Calculated properties

[r²SCAN] tetragonal SrZrN2 [P4/nmm, tetragonal], neutral N vacancy: change of the net moment by a vacancy = 0.00 μB
[r2SCAN+rVV10] tetragonal Ac2MgSiN4 [I-4, tetragonal]: shear modulus = 36 GPa, Young's modulus = 98 GPa
[r²SCAN] monoclinic NdYB2N4 [C2, monoclinic], (11-1) slab: surface energy = 1.5 J/m²
[r²SCAN] orthorhombic Zr3NbMoMnGe3 [Imm2, orthorhombic]: shear modulus = 74 GPa, Young's modulus = 189 GPa
[r2SCAN+rVV10] tetragonal Sc5Bi4Te [I4/m, tetragonal], (310) slab: work function = 3.9 eV
[HSE] hexagonal Cu2TiO3 [P63/mmc, hexagonal]: formation energy = -1.8 eV per atom
[GGA-PBEsol] orthorhombic Ti7In2B12 [Fmm2, orthorhombic]: density = 5.48 g/cm³, energy above competing phases = 24 meV/atom, states at Fermi level = 0.21 per eV per atom
[r²SCAN] orthorhombic Zn2(N3)N [Pna21, orthorhombic]: formation energy = 0.2 eV per atom
[r2SCAN+rVV10] trigonal Cs2La2S3 [P-3m1, trigonal]: barrier to sliding = 0.03 meV/Å², barrier to sliding, at the harder gap if there are two = 0.03 meV/Å²
[GGA-PBEsol] BaCu2O4 [Pnma]: calculated band gap = 0.8 eV
[r2SCANh] hexagonal boric oxide [P-6, hexagonal]: formation energy = -2.5 eV per atom; vs measured: B2O3 (hexagonal, P3121): formation enthalpy = -1273.5 kJ/mol (298 K)
[RPBE] tetragonal DyNi2P2 [I4/mmm, tetragonal], (103) slab: adsorption energy of H by RPBE = 0.30 eV, adsorption energy of N by RPBE = -0.12 eV, adsorption energy of H less that of N by RPBE = 0.42 eV
[r²SCAN] Hf2V3N5 [C2/m], (100) surface: surface energy = 2.0 J/m²
[rev-vdW-DF2] orthorhombic PtSeCl [Pmmn, orthorhombic]: magnetic moment = 0.0 μB per atom
[HSE] beta-calcium tetraborate: magnetic moment = 0.0 μB per atom
[r²SCAN] rhombohedral Ti13Ir8Sn3O4 [R-3m, rhombohedral]: volume = 14 Å³ per atom
[r2SCAN+U] tetragonal RhTaVO6 [P42nm, tetragonal]: volume = 11 Å³ per atom
[r²SCAN] rhombohedral Mn2Fe6AuN9 [R-3m, rhombohedral]: bulk modulus = 172 GPa
[r2SCAN+rVV10] tetragonal Ba4Nd4Cd4HF [I-4, tetragonal]: formation energy = -0.7 eV per atom
[r2SCAN+rVV10] triclinic HfGe7Si4Se24 [P1, triclinic], (21-1) slab: surface energy = 0.6 J/m²
[r²SCAN] tetragonal Ni5Pt4 [I4/mmm, tetragonal], (301) slab: adsorption energy of F by r2SCAN = -0.51 eV
[r2SCAN+rVV10] trigonal GaHfSe3 [P-3m1, trigonal]: volume = 25 Å³ per atom
[HSE] Li17Zr9N17 [R3m]: calculated band gap = 1.5 eV
[r2SCAN+rVV10] orthorhombic CsSnAsTe [Pmn21, orthorhombic]: volume = 39 Å³ per atom